According to PBEsol+D3, hexagonal Ca2CuHgP2 in No. 187 has an average volume per atom of 20 Å³ per atom.

According to HSE06, CsAuC2 in P4/mmm has an average volume per atom of 31 Å³ per atom.